First-principles data

## LiMgVO₄ (Cmcm)
r²SCAN+rVV10 results
ρ: 3.27 g/cm3
formation energy ΔEcp relative to the most competing phases: -5 meV/atom
crystal binding energy relative to isolated atoms: 5.59 eV atom⁻¹

## Li₂TcI₆ (R3̄)
r²SCAN+rVV10 results
ρ: 4.96 g/cm3
formation energy ΔEcp relative to the most competing phases: -20 meV/atom
crystal binding energy relative to isolated atoms: 2.79 eV atom⁻¹